crystal & space group & system & functional & average electron effective mass [m0] \\
\hline
tetragonal lithium orthoniobate & I-42m, No. 121 & same cell size and shape as Li$_3$VO$_4$ & WC & 2.56 \\